Computed values

crystal & case & functional & remark & result \\
\hline
Si0.5Ge0.5(100)-(2×1), with one H on each dimer atom & reaction Si-H* + AsH3 → Si-AsH2* + H2, 1.22 nm² cell, gas at 10 Pa & transition-state theory on optB88-vdW//r²SCAN+rVV10 & r2SCAN+rVV10 missed its lab check on sticking probabilities; one random arrangement of the alloy; with estimated vibrations & log10(r$_{net}$ / s⁻¹) per site at 150 °C, competing reactions neglected -18.3; log10(r$_{net}$ / s⁻¹) per site at 250 °C, competing reactions neglected -14.5; log10(r$_{net}$ / s⁻¹) per site at 350 °C, competing reactions neglected -11.8; log10(r$_{net}$ / s⁻¹) per site at 450 °C, competing reactions neglected -9.9 \\
HfO2/SiO2 on Si(001) (model 2) & O atom (bonded to 2 Si at 1.59 to 1.63 Å with an angle of 147°; 3.0 Å into the amorphous SiO2 from the SiO2/HfO2 interface nearest the channel's lower face) in a stack & r²SCAN ΔSCF on HSE06 geometries & atoms' shifts narrowly missed their lab check; one small model of the interface & ΔBE(O 1s) vs. the interior mean of the a-SiO$_2$ on the channel's top surface -0.11 eV \\
reaction Ti(CH3CH(CH3)O)* + H* → Ti* + CH3CH(CH3)OH* on Si-terminated C54-TiSi2(111) & - & RPBE//rev-vdW-DF2 & this method puts whole depositions too far uphill & reaction energy with each species adsorbed separately 1.79 eV \\
polar orthorhombic HfO$_2$ (space group 29) with a cation-site C fraction of 6.25% & stress-free, one quasi-random Hf30C2O64 cell, single domain, axis 1 the long one and 3 along the polarization as counted from fluorite & PBEsol & not checked against measurements & elastic constant C$_{44}$ 76 GPa; elastic constant C$_{55}$ 76 GPa; elastic constant C$_{66}$ 109 GPa \\
atomic O adsorbed on chlorinated α-Al2O3(0001), with 5.1 terminal Cl and 5.1 bridging OH per nm² & coverage 0.73 per nm², reacted: OCl (with Cl from the surface, on Al) & RPBE-D3//r²SCAN+rVV10 & not checked against measurements; other products may be lower & adsorption energy of the reacted state relative to the gas-phase molecule (negative if exothermic) -2.45 eV \\
butanal adsorbed on amorphous Si3N4 with 4.3 NH2 and 4.3 NH per nm² & coverage 0.86 per nm², reacted: its O on 1 Si, 1 of its C on 1 N, inserted into a surface bond, and in the surface 1 Si-N bond opened & rev-vdW-DF2//r²SCAN+rVV10 & not checked against measurements; one small patch, and a learned potential made the glass; the surface is metastable, as it has a lower form; other products may be lower & adsorption energy of the reacted state relative to the gas-phase molecule (negative if exothermic) -1.49 eV \\
H-precovered 4H-SiC(000$\bar{1}$) surface with bilayer steps, bare only where the reaction needs open sites & reaction SiH3CH3(g) → SiH2CH3* + H* (dissociative adsorption; SiH2CH3 goes to the C atom and H to the Si atom) at an atom of a step's edge and the lower terrace's nearest (bare Si and bare C), 2.62 nm² cell & transition-state theory on RPBE//r²SCAN+rVV10 & r2SCAN+rVV10 missed its lab check on barriers; a barrierless path may exist; a lower path may exist; the saddle may be that of another motion & log10 of the reaction rate per free site in s⁻¹ from the gas at 1 Torr and 1100 °C 1.1; log10 of the reaction rate per free site in s⁻¹ from the gas at 1 Torr and 1350 °C 1.3; log10 of the reaction rate per free site in s⁻¹ from the gas at 1 Torr and 1600 °C 1.4 \\
Ti vacancy in a stack of monoclinic HfO2(001) between Ti3AlC(001) electrodes & in the electrode's outer plane at interface 1, at a site bonded to 4 Al + 1 C + 1 O, 7.5×10¹³ per cm² & HSE06 & one site in one model; includes another atom's leaving its site; run without spin; a hybrid's energy for a metal is a doubtful reference; not checked against measurements & formation energy at the electrode's Fermi level (against hcp Ti) 2.92 eV \\
[Zr(C$_{10}$H$_{12}$N$_2$O$_8$)(H$_2$O)$_2$]⁰(aq) & dodecahedral, singlet, ligand bound by 2 amine N and 4 carboxyl O; ligand, in any protonation state: ethylenediaminetetraacetate & ωB97M-V/SMD//B3LYP-D4 with no outer waters & - & smallest Wiberg bond index for carboxy O atoms bound to Zr 0.52; largest Wiberg bond index between Zr and a carboxyl O of the ligand 0.55; Zr–N(amine) Wiberg bond index 0.34; Wiberg bond index (WBI) of the Zr–water bond 0.32 \\
wurtzite Al$_{0.67}$Sc$_{0.33}$N(0001) thin-film capacitor with its top and bottom Pt(111) electrodes shorted together & 8 cation planes thick, ordered alloy with zigzag chains of the rarer cation, at +1% biaxial strain, fcc Pt strained to fit the film, abrupt single-domain model & PBEsol on r²SCAN+rVV10 geometries & not checked against measurements & through-thickness electric field in the film (positive along P, negative against it) 1.1 MV/cm \\
O-vacancy defect near the interface of an amorphous SiO$_2$ film on amorphous InGaZnO$_4$ & 3.1 Å into the amorphous InGaZnO4 from interface 2, total charge 0, reaction: the O vacancy + H2 → 2 H on its cations & RPBE & one path at one site in one model; an end point may not be fully relaxed; more than one step, with one saddle converged; the path dips below its end; not checked against measurements & back-reaction barrier, E$_b$,rev 0.84 eV \\
an isolated pair of neutral He and Se atoms & lowest electronic state found, the interaction energy over the bare nuclei's repulsion & scalar-relativistic r²SCAN & not checked against measurements & ratio of the interatomic potential to the unscreened nuclear Coulomb repulsion at 0.07 Å 0.589; ratio of the interatomic potential to the unscreened nuclear Coulomb repulsion at 0.1 Å 0.493; ratio of the interatomic potential to the unscreened nuclear Coulomb repulsion at 0.125 Å 0.429; ratio of the interatomic potential to the unscreened nuclear Coulomb repulsion at 0.15 Å 0.374; ratio of the interatomic potential to the unscreened nuclear Coulomb repulsion at 0.2 Å 0.285; ratio of the interatomic potential to the unscreened nuclear Coulomb repulsion at 0.25 Å 0.220 \\
amorphous InGaZnO$_4$ generated with a cooling rate of 270 K/ps & O atom (bonded to 2 In and 1 Ga; 3.92 Å from the defect) at an O vacancy holding one H (charge +1; as H on metal; the missing O was bonded to 2 In, 1 Ga and 1 Zn; nearest metals In at 2.0 Å, Zn at 2.2 Å, In at 2.8 Å, Ga at 3.3 Å and Ga at 3.5 Å) & r²SCAN & not checked against measurements; a learned potential made the glass; includes a lasting rearrangement of the glass; without the cell's charged background, about 0.2 eV higher per unit of positive charge; with the core hole its sign may differ & O 1s binding energy shift in the initial-state approximation, relative to the O mean in the pristine film -0.43 eV; defect-induced initial-state shift in the O 1s binding energy of the same atom -0.06 eV \\
thermal Ir ALD (CpIr(COD) + CH$_3$CH(CH$_3$)OH) on Ir(111) & doses: 10 Pa for 2 s then 100 Pa for 10 s, with 5 s purges, cod: 1,5-cyclooctadiene & a mean-field microkinetic model on RPBE//rev-vdW-DF2 (worse than guessing on published processes) & this model missed its lab check; the model has no sink for the precursor's carbon, so any that stays limits growth; no growth of Ir; that may be false, as this functional puts deposition too far uphill & net Ir growth per cycle at 100 °C 0.00 atoms/nm²; net Ir growth per cycle at 200 °C 0.00 atoms/nm²; net Ir growth per cycle at 300 °C 0.00 atoms/nm²; net Ir growth per cycle at 400 °C 0.00 atoms/nm² \\
rhombohedral LaAlO$_3$ & Mg$_{Al}$, in its lowest form at each charge & HSEsol & rough, as the host's stress is far from linear; not checked against measurements & pressure dependence of the (+1/0) level above E$_V$, d(E$_T$ − E$_V$)/dP -6 meV/GPa; shift per unit pressure of the (+1/0) trap depth measured from the conduction band edge, E$_C$ − E$_T$ -6 meV/GPa \\
tetragonal (P42/nmc) ZrO2 with Sc on 6.25% of the cation sites and F on 3.12% of the anion sites & stress-free, one quasi-random Zr30Sc2O62F2 cell & r²SCAN & the same calculation in r2SCAN+rVV10 missed its lab check & energy referenced to the polar Pca21 structure 36.2 meV per formula unit \\